{"compound": "AgLi₂Sb", "space_group": "Cmcm", "method": "SCAN", "CBM effective mass [m0]": 0.28}
{"compound": "ordered Ga₀.₂₅Al₀.₇₅N", "space_group": "P4̄3m", "system": "neutral aluminum vacancy (VAl), 32-atom cell, from the pure elements", "method": "PBEsol", "E_form [eV]": 9.45}
{"compound": "ordered In₀.₂₅Ga₀.₇₅P(010) surface", "space_group": "Cm", "system": "9.8 Å film", "method": "MACE-MPA-0 (machine-learned potential)", "surface energy per unit area [J m⁻²]": 0.65}
{"compound": "Ni₂Co₂Fe", "space_group": "C2/m", "method": "MACE-MPA-0 (machine-learned potential)", "bulk modulus B [GPa]": 187}
{"compound": "SnGeSTe", "space_group": "R3m", "system": "aluminum substitutional on tin (AlSn), 1 in 7", "method": "PBE0", "remark": "doubtful", "calculated largest energy gap near the Fermi level [eV]": 1.143}
{"compound": "Ti6GaAl5", "space_group": "C2/m", "method": "r²SCAN+SOC", "N(E) within ~0.4 eV of EF [states/eV per atom]": 0.764}
{"compound": "Sc6Ga2CN7", "space_group": "Cm", "system": "close pair", "method": "PBE", "remark": "doubtful: the cells may differ in a second way, such as a distortion that only some of them made, so their differences needn't come from the stated change", "defect–defect interaction energy (negative if attractive) [eV]": -0.872}
{"compound": "BiAu₃(100) surface", "space_group": "Pmmn", "system": "6.8 Å film", "method": "PBE", "remark": "doubtful", "N(E) within ~0.2 eV of EF [states/eV per atom]": 0.407}
{"compound": "ilmenite-type LiNbO3", "space_group": "R-3", "system": "(0001) surface, 14.2 Å film", "method": "CHGNet 0.3.0+D3(BJ) (machine-learned potential)", "surface energy per unit area [J m⁻²]": 0.49}
{"compound": "ordered InSb₀.₂₅As₀.₇₅", "space_group": "P4̄3m", "method": "B3LYP", "calculated largest energy gap near the Fermi level [eV]": 0.769, "calculated occupied-unoccupied gap [eV]": 0.769}
{"compound": "IrTiSi", "space_group": "Pnma", "system": "neutral silicon-on-iridium antisite (SiIr), 24-atom cell", "method": "PBEsol", "average outward relaxation of the first-neighbor shell around the defect [Å]": 0.066, "maximum host-atom displacement [Å]": 0.133}
{"compound": "NiBaS₂", "space_group": "P4/nmm", "system": "aluminum substitutional on nickel (AlNi), 25% Al", "method": "PBE", "N(E) within ~0.4 eV of EF [states/eV per atom]": 0.424, "electron spin polarization in an energy window around EF [%]": -21.58}
{"compound": "CoRh", "space_group": "P6̄m2", "method": "PBEsol", "electron spin polarization in an energy window around EF [%]": -6.36, "maximum spin magnetic moment on a single atom [μB]": 1.824}
{"compound": "GaSb", "space_group": "P4/mmm", "method": "PBEsol", "remark": "doubtful: it includes the strain energy of another functional's geometry", "formation enthalpy [eV/atom]": 0.02, "expt.": "GaSb (F-43m): formation enthalpy = -43.9 kJ/mol (298 K)"}
{"compound": "VLi₆Cl₈ Suzuki phase", "system": "neutral chlorine vacancy (Vac(Cl)) (6-fold site), 30-atom cell, from the pure elements", "method": "r2SCAN", "E_form [eV]": 5.06}
{"compound": "ordered Hf₀.₅Ti₀.₅Si(100) surface", "space_group": "Pmn2₁", "system": "7.4 Å film", "method": "PBE", "E_vac − EF [eV]": 3.76}